Simulation summary

At the ωB97X-D3(BJ) level, the gas-phase ligand exchange Co(Me-amd)2 + AlH3 → CoH(Me-amd) + AlH2(Me-amd) (Me-amd: N,N'-dimethylacetamidinate) shows a Co-N distance (reacting bond in the first reactant) of 2.03 Å, a Co-N Mayer bond order (reacting bond in the first reactant) of 1.08, a Hirshfeld charge on the Co in the first reactant of 0.37 e, a Al-H distance (reacting bond in the second reactant) of 1.59 Å, a Al-H Mayer bond order (reacting bond in the second reactant) of 0.95 and a Hirshfeld charge on the Al in the second reactant of 0.49 e.